Simulation summary

tetragonal Ti2Si2TeSe (P4mm, no. 99) / HSE (remark: doubtful: it includes the strain energy of another functional's geometry) / formation energy -0.8 eV/atom
monoclinic SrC2N2Se2 (C2/c, no. 15), constrained to the CaC2N2Se2 lattice / GGA-PBEsol (remark: without LO-TO splitting) / highest zone-center phonon 2048 cm-1